Nb4Te5S3 (Cm) / PET-MAD-S 1.6 (machine-learned potential) (remark: doubtful: it includes the strain energy of another functional's geometry) / enthalpy of mixing ΔH_mix from the P-3m1 end members NbTe2 and NbS2: 4.690 meV atom⁻¹